## CoFe, (010) slab, approx. thickness: 10 Å, orientation: {110} (parent cubic basis), substitution: Ru for outermost Fe
GGA-PBEsol results
magnetic moment: 1.83 μB per atom

## (11-20)-oriented Rb2PtC2 surface [P-3m1, #164], d_slab = 5.5 Å
HSE06@PBE results
electron affinity: 0.62 eV

## Ti3Co3Si2Ge [P-6, #174]
GGA-PBEsol results
formation energy: -0.80 eV per atom

## L12 AgPt3 [Pm-3m]
PET-MAD-S 1.6 (machine-learned potential) results
energy of mixing from Pt and Ag in the Fm-3m structure: 10.32 meV/atom

## AlGaSb2 [P-4m2, #115]
LDA results
volume: 28.0 Å³ per atom

## ZrO2 [P42/nmc, #137]
r²SCAN results
lattice constant a: 3.601 Å
lattice constant c: 5.228 Å
density: 6.035 g/cm³
mean distance to the nearest neighbour: 2.074 Å
mean distance from Zr to its 4 nearest neighbours: 2.074 Å
experiment: a = 5.11 Å (tetragonal, face-centred fluorite-type cell), density = 6.1 g/cm³ (tetragonal, theoretical density)

## Li3Au [Fm-3m, #225], neutral Li vacancy (next to 8 Li), cell size N_atoms = 32
GGA-PBEsol results
mean outward shift of the defect site's first shell of neighbours: -0.199 Å
largest shift of a host atom: 0.199 Å

## (100)-oriented In2GaNAs2 surface [Imm2, #44], d_slab = 3.9 Å
GGA-PBE results
ionization energy: 5.29 eV